gaseous W(CO)5(PMe3)⁻, doublet, anion of: pentacarbonyl(trimethylphosphine)tungsten by ωB97X-D3(BJ) (remark: more diffuse functions might bind the anion more) → largest ∠C–W–P 179 deg